Computed values

Within r2SCAN, Sc2Pt4GaSi3 (P-4m2) is found to have a plasma frequency of 4.10 eV, a rms Fermi velocity of 4.70 ×10⁵ m/s, a resistivity times mean free path of 14.9 ×10⁻¹⁶ Ω m², a lowest plasma frequency of 4.10 eV, a highest plasma frequency of 4.12 eV and a resistivity times mean free path along best axis of 14.3 ×10⁻¹⁶ Ω m².

Within r2SCAN, La12ScCo7 (No. 148) is found to have a plasma frequency of 1.61 eV, a rms Fermi velocity of 1.76 ×10⁵ m/s, a resistivity times mean free path of 36.6 ×10⁻¹⁶ Ω m², a lowest plasma frequency of 1.54 eV, a highest plasma frequency of 1.64 eV and a resistivity times mean free path along best axis of 34.9 ×10⁻¹⁶ Ω m².

Sr2Ca5Sn3N2 (No. 65) was studied in r2SCAN, where its plasma frequency equals 1.77 eV, its rms Fermi velocity equals 4.57 ×10⁵ m/s, its resistivity times mean free path equals 76.2 ×10⁻¹⁶ Ω m², its lowest plasma frequency equals 0.55 eV, its highest plasma frequency equals 2.42 eV and its resistivity times mean free path along best axis equals 40.4 ×10⁻¹⁶ Ω m².

ZrTiZnN (Cmcm) was studied in r2SCAN, where its plasma frequency equals 3.06 eV, its rms Fermi velocity equals 3.15 ×10⁵ m/s, its resistivity times mean free path equals 18.3 ×10⁻¹⁶ Ω m², its lowest plasma frequency equals 2.36 eV, its highest plasma frequency equals 3.91 eV and its resistivity times mean free path along best axis equals 10.9 ×10⁻¹⁶ Ω m².

Within r2SCAN, Mn2Fe3 (No. 15) is found to have a plasma frequency of 5.32 eV, a rms Fermi velocity of 5.01 ×10⁵ m/s, a resistivity times mean free path of 12.3 ×10⁻¹⁶ Ω m², a lowest plasma frequency of 5.16 eV, a highest plasma frequency of 5.40 eV and a resistivity times mean free path along best axis of 11.5 ×10⁻¹⁶ Ω m².

Within r2SCAN, Sr2Pt2Cu (Immm) is found to have a plasma frequency of 4.17 eV, a rms Fermi velocity of 6.99 ×10⁵ m/s, a resistivity times mean free path of 20.6 ×10⁻¹⁶ Ω m², a lowest plasma frequency of 3.23 eV, a highest plasma frequency of 5.05 eV and a resistivity times mean free path along best axis of 16.5 ×10⁻¹⁶ Ω m².

Mg3HfRh4 (No. 166) was studied in r2SCAN, where its plasma frequency equals 5.32 eV, its rms Fermi velocity equals 6.56 ×10⁵ m/s, its resistivity times mean free path equals 11.7 ×10⁻¹⁶ Ω m², its lowest plasma frequency equals 5.03 eV, its highest plasma frequency equals 5.45 eV and its resistivity times mean free path along best axis equals 11.3 ×10⁻¹⁶ Ω m².

BaCo2AsP (I4mm) was studied in r2SCAN, where its plasma frequency equals 3.99 eV, its rms Fermi velocity equals 4.82 ×10⁵ m/s, its resistivity times mean free path equals 15.7 ×10⁻¹⁶ Ω m², its lowest plasma frequency equals 2.39 eV, its highest plasma frequency equals 4.59 eV and its resistivity times mean free path along best axis equals 11.9 ×10⁻¹⁶ Ω m².

HfZr2Bi3 (No. 63) was studied in r2SCAN+rVV10, where its plasma frequency equals 2.30 eV, its rms Fermi velocity equals 3.07 ×10⁵ m/s, its resistivity times mean free path equals 30.4 ×10⁻¹⁶ Ω m², its lowest plasma frequency equals 2.00 eV, its highest plasma frequency equals 2.62 eV and its resistivity times mean free path along best axis equals 23.9 ×10⁻¹⁶ Ω m².

BaMgAu2Al2 (P-3m1) was studied in r2SCAN, where its plasma frequency equals 5.04 eV, its rms Fermi velocity equals 8.05 ×10⁵ m/s, its resistivity times mean free path equals 16.8 ×10⁻¹⁶ Ω m², its lowest plasma frequency equals 1.12 eV, its highest plasma frequency equals 6.13 eV and its resistivity times mean free path along best axis equals 11.5 ×10⁻¹⁶ Ω m².

Within r2SCAN, LiGdYbS3 (No. 12) is found to have a plasma frequency of 0.91 eV, a rms Fermi velocity of 1.25 ×10⁵ m/s, a resistivity times mean free path of 154 ×10⁻¹⁶ Ω m², a lowest plasma frequency of 0.43 eV, a highest plasma frequency of 1.09 eV and a resistivity times mean free path along best axis of 110 ×10⁻¹⁶ Ω m².

Y5PdAu4 (No. 123) was studied in r2SCAN, where its plasma frequency equals 4.83 eV, its rms Fermi velocity equals 6.02 ×10⁵ m/s, its resistivity times mean free path equals 13.4 ×10⁻¹⁶ Ω m², its lowest plasma frequency equals 3.90 eV, its highest plasma frequency equals 5.24 eV and its resistivity times mean free path along best axis equals 11.4 ×10⁻¹⁶ Ω m².

HfTiGa2 (No. 109) was studied in r2SCAN, where its plasma frequency equals 1.56 eV, its rms Fermi velocity equals 2.24 ×10⁵ m/s, its resistivity times mean free path equals 49.2 ×10⁻¹⁶ Ω m², its lowest plasma frequency equals 1.54 eV, its highest plasma frequency equals 1.60 eV and its resistivity times mean free path along best axis equals 46.6 ×10⁻¹⁶ Ω m².

La2Nb2O5S2 (I4/mmm) was studied in r2SCAN, where its plasma frequency equals 2.54 eV, its rms Fermi velocity equals 4.74 ×10⁵ m/s, its resistivity times mean free path equals 36.7 ×10⁻¹⁶ Ω m², its lowest plasma frequency equals 0.02 eV, its highest plasma frequency equals 3.11 eV and its resistivity times mean free path along best axis equals 24.5 ×10⁻¹⁶ Ω m².

Pd6Ag5Te (No. 71) was studied in r2SCAN, where its plasma frequency equals 4.03 eV, its rms Fermi velocity equals 5.93 ×10⁵ m/s, its resistivity times mean free path equals 19.0 ×10⁻¹⁶ Ω m², its lowest plasma frequency equals 3.65 eV, its highest plasma frequency equals 4.54 eV and its resistivity times mean free path along best axis equals 16.2 ×10⁻¹⁶ Ω m².

Within r2SCAN, ScMgTi (P4/nmm) is found to have a plasma frequency of 2.26 eV, a rms Fermi velocity of 2.43 ×10⁵ m/s, a resistivity times mean free path of 28.4 ×10⁻¹⁶ Ω m², a lowest plasma frequency of 1.73 eV, a highest plasma frequency of 2.49 eV and a resistivity times mean free path along best axis of 24.7 ×10⁻¹⁶ Ω m².

Within r2SCAN, Nb14RhPt (No. 65) is found to have a plasma frequency of 5.24 eV, a rms Fermi velocity of 4.73 ×10⁵ m/s, a resistivity times mean free path of 9.20 ×10⁻¹⁶ Ω m², a lowest plasma frequency of 4.57 eV, a highest plasma frequency of 5.93 eV and a resistivity times mean free path along best axis of 7.40 ×10⁻¹⁶ Ω m².

Sr2PtGe3 (Fmmm) was studied in r2SCAN, where its plasma frequency equals 3.03 eV, its rms Fermi velocity equals 5.03 ×10⁵ m/s, its resistivity times mean free path equals 28.2 ×10⁻¹⁶ Ω m², its lowest plasma frequency equals 1.87 eV, its highest plasma frequency equals 3.64 eV and its resistivity times mean free path along best axis equals 20.1 ×10⁻¹⁶ Ω m².

La2AuAl3 (No. 194) was studied in r2SCAN, where its plasma frequency equals 3.41 eV, its rms Fermi velocity equals 5.06 ×10⁵ m/s, its resistivity times mean free path equals 22.7 ×10⁻¹⁶ Ω m², its lowest plasma frequency equals 2.90 eV, its highest plasma frequency equals 4.24 eV and its resistivity times mean free path along best axis equals 15.3 ×10⁻¹⁶ Ω m².

YPt3Si2 (No. 12) was studied in r2SCAN, where its plasma frequency equals 2.72 eV, its rms Fermi velocity equals 3.13 ×10⁵ m/s, its resistivity times mean free path equals 23.6 ×10⁻¹⁶ Ω m², its lowest plasma frequency equals 1.98 eV, its highest plasma frequency equals 3.10 eV and its resistivity times mean free path along best axis equals 19.1 ×10⁻¹⁶ Ω m².

TiAgB (No. 164) was studied in r2SCAN, where its plasma frequency equals 2.30 eV, its rms Fermi velocity equals 2.51 ×10⁵ m/s, its resistivity times mean free path equals 25.8 ×10⁻¹⁶ Ω m², its lowest plasma frequency equals 1.76 eV, its highest plasma frequency equals 2.53 eV and its resistivity times mean free path along best axis equals 21.8 ×10⁻¹⁶ Ω m².

CrMo2Te4Se2 (No. 160) was studied in r2SCAN+rVV10, where its plasma frequency equals 1.41 eV, its rms Fermi velocity equals 2.77 ×10⁵ m/s, its resistivity times mean free path equals 74.3 ×10⁻¹⁶ Ω m², its lowest plasma frequency equals 0.22 eV, its highest plasma frequency equals 1.72 eV and its resistivity times mean free path along best axis equals 50.0 ×10⁻¹⁶ Ω m².

Within r2SCAN, Y2Co2Zn3 (C2/m) is found to have a plasma frequency of 2.28 eV, a rms Fermi velocity of 2.65 ×10⁵ m/s, a resistivity times mean free path of 29.0 ×10⁻¹⁶ Ω m², a lowest plasma frequency of 1.43 eV, a highest plasma frequency of 3.04 eV and a resistivity times mean free path along best axis of 18.2 ×10⁻¹⁶ Ω m².

Within r2SCAN, CrRu3Ga2 (No. 123) is found to have a plasma frequency of 4.80 eV, a rms Fermi velocity of 4.52 ×10⁵ m/s, a resistivity times mean free path of 11.3 ×10⁻¹⁶ Ω m², a lowest plasma frequency of 3.77 eV, a highest plasma frequency of 5.24 eV and a resistivity times mean free path along best axis of 9.55 ×10⁻¹⁶ Ω m².